At the GW (G₀W₀@r2SCAN) level, HfRhBi [F-43m, #216] shows a calculated direct band gap of 0.543 eV.
According to r2SCAN, Y6C3Se2S [C2/m, #12] (at p = 4.5 GPa) has a mean density of states in a window of roughly ±0.4 eV centred on E_F of 0.078 states/eV per atom.
According to PBEsol, MgY2ScO [P4/mmm, #123] has a ΔH_f of -1.27 eV atom⁻¹.
At the PBEsol level, Ir5LiAl4 [P4/mmm, #123] shows a mean density of states in a window of roughly ±0.2 eV centred on E_F of 0.295 states/eV per atom, a polycrystalline shear modulus in the Voigt-Reuss-Hill approximation of 127.2 GPa, an isotropic Young's modulus in the Voigt–Reuss–Hill (VRH) scheme of 321.2 GPa, an elastic constant C11 of 395.7 GPa, an elastic constant C12 of 138.5 GPa and an elastic constant C13 of 141.9 GPa.